Calculated properties

MgY2Pd3Al4 in P-4m2, Pt substituting for Pd (8-fold site), 1 in 12 / MS-PBEl / density of states within about 0.4 eV of the Fermi level 0.565 states/eV per atom